* aluminium arsenate [I-4], (100)-oriented surface, top layer O, then O and AlAs: r²SCAN computed surface gap 3.64 eV
* scandium niobate [Pnc2], substitutional vanadium impurity at the Sc site: r2SCAN with HSE06 band edges emission linewidth at room temperature for electron capture by the +2 charge state 0.64 eV
* cesium tungstate [Pnma], (001)-oriented surface, top layer O, then CsWO: r²SCAN γ_surf 0.3 J m⁻²
* Sc3Si [P42/n], (100)-oriented surface, top layer Sc, then Si: r²SCAN tensile surface stress τ averaged over in-plane directions 1.0 N/m
* FeBiLaCaO6 [Pc]: r2SCAN+U cell volume per atom 13 Å3/atom
* NbRh3Ba4O12 [R-3m], dilute solid solution of scandium: r²SCAN (remark: it replaces Nb; with a chemical potential of -9.63 eV for the replaced atom) enthalpy of solution from the pure element -8.51 eV
* TlSbO2 [C2/c]: r2SCAN+rVV10 layer exfoliation energy 20.6 meV/Å², exfoliation energy 80 meV/atom, monolayer ionization potential 5.38 eV
* BaLaCuO5B [P4bm], (100)-oriented surface, top layer half a plane of O, then O: r²SCAN outward shift δz of outer O atoms with respect to mid-slab -0.31 angstrom